compound; method; remark; result
half-reaction [Ru(OH)₃(H₂O)₃]⁺(aq) + H⁺(aq) + e⁻ → [Ru(OH)₂(H₂O)₄]⁺(aq); ωB97M-V/C-PCM//B3LYP-D4 with no outer waters; the same calculation in ωB97M-V/SMD missed its lab check; E⁰ vs. standard hydrogen electrode 1.12 V
step in which adsorbed WF₆ and adsorbed SiI₃ react to give adsorbed WF₅ and adsorbed SiFI₃ on Si-terminated tetragonal WSi₂(112); r2SCAN+rVV10//rev-vdW-DF2; this method puts whole depositions too far uphill; ΔE_rxn (species adsorbed separately) 0.36 eV